The (40-1) surface of BaTe2F10 [C2/c] was studied in r²SCAN+rVV10, where its specific surface energy equals 0.30 J m-2.

Within r2SCAN, the (010) facet of Ra2Sc2O5 [Pbam, no. 55] is found to have a specific surface energy of 0.45 J m-2.